Crystal	Space group	System	Method	Remark	Result
cubic C	Fd3̄m	interstitial magnesium atom, q = +2, no scattering by free electrons or holes	PBEsol (partly with r2SCAN force constants) + T-matrix and Boltzmann transport	the same calculation in r2SCAN missed its lab check on dopants that give free carriers; from a small supercell, whose images affect the defect strongly	κL at 300 K with 1 × 10¹⁷ defects/cm³ 2290 W/m-K; lattice thermal conductivity at 300 K for a defect concentration of 1 × 10¹⁸ cm⁻³ 2130 W/m-K; lattice heat conductivity for 1 × 10¹⁹ defects per cubic centimeter at 300 K 1380 W/m-K; lattice thermal conductivity at 300 K for a defect concentration of 1 × 10²⁰ cm⁻³ 568 W/m-K; 300 K lattice thermal conductivity at a defect density of 1E21 cm-3 215 W/m-K
3C-SiC	F-43m	Ca on Si's site, charge +1, 3 unpaired electrons, no free-carrier scattering, 1e20 defects/cm³	r2SCAN + T-matrix and Boltzmann transport	this method missed its lab check on dopants that give free carriers; leaves out scattering by the defect's spin or reorientation; may not be converged in the phonon mesh	κ_lat at 300 K with the defects modeled as pure mass disorder 425 W/m-K
InP	-	indium-site lanthanum, neutral charge state, defect density 1×10²⁰ cm⁻³	r2SCAN + T-matrix and Boltzmann transport	this method missed its lab check	phonon thermal conductivity kph at 300 K for a Casimir length of 20 nm 3.71 W/m-K; phonon thermal conductivity kph at 300 K for a Casimir length of 100 nm 7.64 W/m-K; phonon thermal conductivity kph at 300 K for a Casimir length of 1000 nm 13.1 W/m-K
wurtzite AlN	P63mc	interstitial O, neutral, 1e20 defects/cm³	r2SCAN + T-matrix and Boltzmann transport	this method missed its lab check	phonon thermal conductivity normal to the c-axis at 300 K 199 W/m-K; lattice thermal conductivity along the c axis at 300 K 178 W/m-K
cubic BAs	F4̄3m	boron-site tungsten, q = -1, W displaced from the lattice site on relaxation, similar to a vacancy–interstitial complex, without phonon–carrier scattering	PBEsol (partly with r2SCAN force constants) + T-matrix and Boltzmann transport	the same calculation in r2SCAN missed its lab check on dopants that give free carriers; rough, as its electronic state depends on the k-points; sensitive to a small gap between the defect's levels	κL at 300 K with 1 × 10¹⁷ defects/cm³ 1190 W/m-K; lattice thermal conductivity at 300 K for a defect concentration of 1 × 10¹⁸ cm⁻³ 830 W/m-K; lattice heat conductivity for 1 × 10¹⁹ defects per cubic centimeter at 300 K 254 W/m-K; lattice thermal conductivity at 300 K for a defect concentration of 1 × 10²⁰ cm⁻³ 65.1 W/m-K
m-HfO₂	-	hafnium-site calcium, q = -2, defect density 1×10²⁰ cm⁻³, without phonon-carrier scattering, orientational average	HSE06 (partly with r2SCAN force constants) + T-matrix and Boltzmann transport	the same calculation in r2SCAN missed its lab check on dopants that give free carriers; the host's anharmonic force constants fit less well than usual	κ_lat at 300 K with the defects modeled as pure mass disorder 12.3 W/m-K
GaN	-	nitrogen-site selenium, defect charge +1, concentration 1e20 cm⁻³, carrier-phonon scattering not included	r2SCAN + T-matrix and Boltzmann transport	this method missed its lab check on dopants that give free carriers; the defect's scattering is probably a little low	phonon thermal conductivity normal to the c-axis at 300 K 122 W/m-K; lattice thermal conductivity along the c axis at 300 K 123 W/m-K
β-Si₃N₄	P6₃/m	silicon-site antimony, +1 charge state, excluding phonon scattering by free carriers, isotropic average	PBEsol (partly with r2SCAN force constants) + T-matrix and Boltzmann transport	the same calculation in r2SCAN missed its lab check on dopants that give free carriers; the defect's scattering is probably a little low; may not be converged in the phonon mesh; rough, as it's largely extrapolated to long waves; this method makes the pure crystal's conductivity far too high	300 K lattice thermal conductivity at a defect density of 1E21 cm-3 20.3 W/m-K
GaAs	-	gallium-site germanium, defect charge +1, concentration 1e20 cm⁻³, carrier-phonon scattering not included	PBEsol (partly with r2SCAN force constants) + T-matrix and Boltzmann transport	the same calculation in r2SCAN missed its lab check on dopants that give free carriers	κ_lat at 300 K with the defects modeled as pure mass disorder 35.9 W/m-K
zinc-blende AlAs	F-43m	B on As's site, charge -2, no free-carrier scattering, 1e20 defects/cm³	r2SCAN + T-matrix and Boltzmann transport	this method missed its lab check on dopants that give free carriers	κ_lat at 300 K with the defects modeled as pure mass disorder 58.2 W/m-K
bixbyite In2O3	Ia-3	Ta on In's site, C2-symmetric In site, charge +2, no free-carrier scattering	r2SCAN + T-matrix and Boltzmann transport	this method missed its lab check on dopants that give free carriers; the defect's scattering is probably a little low	κL at 300 K with 1 × 10¹⁷ defects/cm³ 13.4 W/m-K; lattice thermal conductivity at 300 K for a defect concentration of 1 × 10¹⁸ cm⁻³ 13.4 W/m-K; lattice heat conductivity for 1 × 10¹⁹ defects per cubic centimeter at 300 K 13.3 W/m-K; lattice thermal conductivity at 300 K for a defect concentration of 1 × 10²⁰ cm⁻³ 12.1 W/m-K; 300 K lattice thermal conductivity at a defect density of 1E21 cm-3 8.25 W/m-K
rhombohedral ZnInGaO₄	R3m	gallium-site erbium, ordered supercell, charge state 0, 1E+20 defects/cc, isotropic average	PBEsol (partly with r2SCAN force constants) + T-matrix and Boltzmann transport	the same calculation in r2SCAN missed its lab check; the real, disordered material conducts heat much less well	phonon thermal conductivity kph at 300 K for a Casimir length of 20 nm 4.77 W/m-K; phonon thermal conductivity kph at 300 K for a Casimir length of 100 nm 7.93 W/m-K; phonon thermal conductivity kph at 300 K for a Casimir length of 1000 nm 13.2 W/m-K
MgO	-	oxygen-site sulfur, neutral charge state, defect density 1×10²⁰ cm⁻³	PBEsol (partly with r2SCAN force constants) + T-matrix and Boltzmann transport	the same calculation in r2SCAN missed its lab check	phonon thermal conductivity kph at 300 K for a Casimir length of 20 nm 16.2 W/m-K; phonon thermal conductivity kph at 300 K for a Casimir length of 100 nm 25.2 W/m-K; phonon thermal conductivity kph at 300 K for a Casimir length of 1000 nm 34.0 W/m-K
alpha-Ga₂O₃	-	oxygen-site hydrogen, +1 charge state, excluding phonon scattering by free carriers, isotropic average	HSE06 (partly with r2SCAN force constants) + T-matrix and Boltzmann transport	the same calculation in r2SCAN missed its lab check on dopants that give free carriers; the defect's scattering is probably a little low	κL at 300 K with 1 × 10¹⁷ defects/cm³ 14.7 W/m-K; lattice thermal conductivity at 300 K for a defect concentration of 1 × 10¹⁸ cm⁻³ 14.7 W/m-K; lattice heat conductivity for 1 × 10¹⁹ defects per cubic centimeter at 300 K 14.6 W/m-K; lattice thermal conductivity at 300 K for a defect concentration of 1 × 10²⁰ cm⁻³ 13.7 W/m-K; 300 K lattice thermal conductivity at a defect density of 1E21 cm-3 9.86 W/m-K
AlSb	F-43m	-	r2SCAN + Boltzmann transport (3- and 4-phonon scattering)	only informally compared with measurements	isotopically pure lattice thermal conductivity at 300 K 66.4 W/m-K
wurtzite BeO	P6₃mc	beryllium-site indium, defect charge +1, concentration 1e20 cm⁻³, carrier-phonon scattering not included	PBEsol (partly with r2SCAN force constants) + T-matrix and Boltzmann transport	the same calculation in r2SCAN missed its lab check on dopants that give free carriers; the defect's scattering is probably a little low; from a small supercell, whose images affect the defect strongly	phonon thermal conductivity normal to the c-axis at 300 K 152 W/m-K; lattice thermal conductivity along the c axis at 300 K 163 W/m-K